DFT results

| Formula | Symmetry | System | Theory | Remark | Result |
|---|---|---|---|---|---|
| an O vacancy with added H near the interface of amorphous HfO2 on amorphous In3GaZn2O8 | - | 0.5 Å into the amorphous In3GaZn2O8 from interface 1 | r2SCAN | one site in one model; a metastable level in HSE06; the passivant doesn't stay bonded at the defect; the same calculation in HSE06 missed its lab check | (+2/+1) charge transition level above the VBM of amorphous In<sub>3</sub>GaZn<sub>2</sub>O<sub>8</sub> 0.20 eV |
| Zn2SnO4 | P4122 | Br on O's site, on the 8d site with 3 Zn + 1 Sn neighbours at a mean 2.04 Å | DD-RSH-CAM + a hydrogenic model with r²SCAN's band mass | the host's gap may be too wide; this method missed its lab check | (+/0) charge transition level above the VBM 4.75 eV; (+/0) charge transition level below the CBM 0.03 eV |
| nitrogen substituting for oxygen in amorphous In<sub>2</sub>O<sub>3</sub> | - | O site, pre-defect bonds to In of 2.09/2.10/2.17 Å, E<sub>F</sub> = E<sub>C</sub>, vs. ½N<sub>2</sub> and ½O<sub>2</sub> | DD-PBE0 | a learned potential made the glass; not checked against measurements, and a related check on crystals missed; one site in one model | defect formation energy, q = +1 5.74 eV; defect formation energy, q = -1 4.50 eV |
| hydrogenated amorphous silicon carbide (SiC:H) with 42% H (modelled as Si40C44H60) | - | reaction Si-CH3 + NH3 → Si-NH2 + CH4 of one molecule with one Si-CH3 bond, at one 1.85 Å bond picked for a low transition state, with the attacked Si bonded to 4 C, and the leaving C to 3 H and 1 Si at angles of 105°, 111° and 116° to the bond | r²SCAN+rVV10 | this method missed its lab check on reaction energies; the glass is a bond-switching model | energy change on reaction (starting from the free gas and the empty glass, by-product lost to the gas phase, negative if energetically favoured) -0.82 eV |
| Si-doped polar orthorhombic Hf<sub>0.5</sub>Zr<sub>0.5</sub>O<sub>2</sub> (Pca2₁) with Si on 6.25% of cation sites | - | film orientation (111), biaxial strain -1%, alloy model: one Hf<sub>15</sub>Zr<sub>15</sub>Si<sub>2</sub>O<sub>64</sub> SQS, domain state: single, tensor axes: 1 = long axis, 3 = P direction from the fluorite reference | LDA | not checked against measurements | clamped-film piezoelectric coefficient d<sub>33</sub>,f along the film normal -2.81 pm/V |
| decomposition of adsorbed Mo(CO)<sub>2</sub> to adsorbed Mo(CO) and CO over the Mo/N-terminated (001) surface of β-Mo<sub>2</sub>N | - | - | harmonic transition-state theory on r²SCAN+rVV10//rev-vdW-DF2 | the same calculation in rev-vdW-DF2 missed its lab check on barriers; the saddle has no imaginary mode on a rigid slab | log10 k<sub>b</sub> (s⁻¹ per site, unit coverages) at 300 °C 11.5 |
| dissociation of adsorbed CH<sub>3</sub>CH into adsorbed CH<sub>2</sub>CH and adsorbed H on the Si-terminated (021) surface of C49-TiSi<sub>2</sub> (indexed with a < c < b) | - | - | RPBE//rev-vdW-DF2 | not checked against measurements | reaction energy with each species adsorbed separately 0.00 eV |
| FeCl2(10-14) | - | reaction Fe* + Cl* + Hacac(g) → Fe(acac)* + HCl(g) at a top Fe atom (originally bonded to 5 Cl), 1.50 nm² cell | rev-vdW-DF2//r²SCAN+rVV10 | not checked against measurements; its electronic state is in doubt | reaction energy of ligand uptake 0.23 eV |
| organosilica glass (SiCOH) with equimolar CH3 and Si (model composition Si<sub>22</sub>C<sub>22</sub>O<sub>33</sub>H<sub>66</sub>) | - | reaction Si-O + HF → Si-F + H-O of one molecule with one Si-O bond, 3 typical bonds, averaged | r²SCAN+rVV10 | barely checked against measurements; the glass is a bond-switching model; probably about 0.2 eV too low, to judge by coupled cluster on molecules; at some sites a higher saddle may lie on the way | energy of the transition state with respect to the separated reactants (free molecule and glass) 0.86 eV; barrier height from the molecule's lowest-energy configuration adjacent to the bond 1.27 eV |
| intermediate in the aqueous cleavage of the Ti-N bond of Ti(OH)3-NH2 (a cluster model of the oxidised surface of a nitride of Ti) by HF | - | 3 further explicit waters, etchant at 1 mol/L, a path on which the metal first binds the new group; at this point: with the bond whole and a new group other than water on the metal | B3LYP-D4/C-PCM | - | Ti–N_LG distance (LG: leaving group) 2.185 Å; Ti–F bond distance (new bond) 1.870 Å; ∠(new ligand–central atom–leaving group) 85 degrees |
| zinc oxide (ZnO) | - | substitutional copper impurity at the zinc site next to a substitutional fluorine impurity at the oxygen site (Cu<sub>Zn</sub>–F<sub>O</sub>), charge +1, spin 1/2, about Cs symmetry, nucleus: Cu with 3 O at 1.87 to 1.90 Å, part of the defect and with the most spin | HSE06 | transition-metal guests' couplings missed their lab check; much of the isotropic part may be the PAW potential's error; the orbital term is left out, and may be large | ⁶³Cu principal hyperfine coupling constant (smallest in magnitude) 16.5 MHz; ⁶³Cu principal hyperfine coupling constant (intermediate in magnitude) 59.7 MHz; largest-magnitude principal value of the ⁶³Cu hyperfine tensor -804 MHz; core-shell contribution to the ⁶³Cu isotropic HFCC -230 MHz |
| anatase TiO2 with 2 In for Ti and 1 O vacancy in 16 formula units | - | lowest arrangement found, stress-free, space group Pm, the ideal anatase cell's axes a ≤ b | r²SCAN+rVV10 | not checked against measurements; includes local shifts around the defects | average a-axis polar displacement of titanium atoms 0.014 Å; avg. Ti polar shift ∥ b 0.000 Å; site-averaged Ti polar displacement δ<sub>c</sub> 0.025 Å; ionic polarisation using formal charges 4.2 μC/cm2 |